Computed values

With r²SCAN+rVV10, we obtain for the etch step (*Si)2(*SiH)Si(OH) + HCl(g) → (*Si)2SiCl(OH) + *SiH2 (HCl breaking the Si-Si dimer bond) on Si(100)-(2×1), with one OH and one H on each dimer, and every OH on the same side of the row (1.18 nm² cell) a length of the newly formed Si-Cl bond in the product of 2.10 Å and a length of the newly formed Si-H bond in the product of 1.48 Å.
With PBE0-D3(BJ)//ωB97X-D3(BJ), we obtain for gaseous SrI2 (name: strontium diiodide) (remark: not checked against measurements) a vertical IP of 8.57 eV, an adiabatic ionization energy (rearranged cation) of 8.04 eV and an adiabatic electron affinity EA_ad of 1.32 eV.
Calculations on the aqueous reaction CH3COOH + In(OH)2(OIn(OH)2(H2O))(H2O) → In(OH)2(OC(O)(CH3))(H2O) + In(OH)3(H2O) (pure water as a continuum only, non-dissociated solutes at 1 mol/L) with ωB97M-V/SMD//B3LYP-D4 (remark: checked against only a few measurements) yield a reaction Gibbs energy Δ$_r$G at 25 °C of 8.5 kJ mol⁻¹ and an electronic energy change of the reaction of 27.7 kJ mol⁻¹.
Calculations on a Si vacancy with added 2 H near the interface of Si3N4 on Si(001) (3.8 Å from interface 1 on the Si side) with HSE06 (remark: one site in one model; the defect moves or rebonds away from this site; includes a wider rearrangement of the stack; not checked against measurements) yield a ΔE$_{pass}$ (molecular H$_2$ reference, E$_F$ at Si midgap, negative if exothermic) of -1.04 eV.
With LAK on r²SCAN geometries, we obtain for a Ga atom (neighbours O at 1.78, 1.90, 1.93 and 1.97 Å; nearest metal Ga at 2.84 Å; 2.37 Å from the defect) at an O vacancy (charge +2; the missing O was bonded to 1 Ga and 2 Zn; nearest metals Zn at 1.9 Å, Ga at 2.4 Å, Zn at 2.5 Å, Ga at 2.8 Å and Zn at 3.6 Å) in In-Ga-Zn oxide (amorphous, 1:3:6 metal atomic ratio) (remark: such values missed their lab check; a learned potential made the glass; the sign means little, as η is near 1) a nuclear quadrupole coupling constant C_Q of ⁷¹Ga of 29.6 MHz and an EFG asymmetry parameter η of 0.97.
With HISS, we obtain for N-doped amorphous In-Ga-O (one N_O, In:Ga = 2:1) (O site, first-shell In at 2.08, 2.14, 2.15 and 2.40 Å in the undefected cell) (remark: a learned potential made the glass; not checked against measurements, and a related check on crystals missed; a single hole may be bound too weakly; one site in one model) a transition level ε(1+/0) measured down from the CBM of 1.94 eV, a transition level ε(0/1-) measured down from the CBM of 0.87 eV, a transition level ε(1+/0) measured from the VBM of 1.55 eV and a transition level ε(0/1-) measured from the VBM of 2.62 eV.
With vdW-DF2, we obtain for C2H4 adsorbed on bare Mo(110) (coverage 0.89 per nm², reacted: split into C2H2 (on Mo) and 2 × H (on Mo), 2 C-H bonds opened) (remark: the same calculation in r2SCAN+rVV10 missed its lab check; other products may be lower) a reactive adsorption energy relative to the gas-phase molecule (negative = exothermic) of -1.64 eV.
With RPBE//rev-vdW-DF2, we obtain for the reaction Si(CH3)2(N(C(CH3)(NCH3))(CH3))* → Me-amd* + Si(CH3)2* on Ir(111) (Me-amd: N,N'-dimethylacetamidinate) (remark: not checked against measurements) a reaction energy relative to isolated adsorbed species, without coadsorbate interactions of -0.74 eV.
With HSE06, we obtain for the vacancy–B complex ($\mathrm{V_{Ga}}$–$\mathrm{B_{Ga}}$) in α-GaN (spin state with total moment 3 μB for defect charge 0 and 2 μB for defect charge -1, metastable form of the defect at charge -1) (remark: the spin is unsure; such energies were too low in their lab check) a vertical photoluminescence energy for electron capture at charge 0 of 1.27 eV, a vertical defect-to-conduction-band transition energy, initial charge -1 of 2.24 eV, an E$_{em}$ for hole capture at q = -1 (vertical, if radiative) of 0.97 eV and a vertical photoionization energy for hole emission from charge state 0 of 1.94 eV.
Calculations on the gas-phase dissociative ionization e⁻ + Hf(NH2)(NMe2)3 → Hf(NMe2)3 + NH2⁺ + 2 e⁻ with B2GP-PLYP-D3(BJ)//ωB97X-D3(BJ) (remark: not checked against measurements) yield a minimum energy thermochemically required for the reaction at 0 K of 15.71 eV.
With CCSD(T)//ωB97X-D3(BJ), we obtain for the gas-phase dissociative electron attachment e⁻ + WBr5 → WBr4⁻ + Br (remark: not checked against measurements; a large triples correction) a minimum energy thermochemically required for the reaction at 0 K of -0.40 eV.
Calculations on heavily phosphorus-doped 3C-SiC (F-43m) with 1.56% carbon-site substitution (7.6×10²⁰ cm⁻³) (neutral dopants on a regular lattice, r2SCAN cell of the dopant-free crystal, SOC off) with LAK on r²SCAN geometries (remark: not checked against measurements) yield an electron Fermi energy referenced to the conduction band edge of 0.385 eV.